HSE run on Ti4CSb2 in I4/mmm, (001) surface plane, slab thickness = 21.0 Å finished: work function = 3.73 eV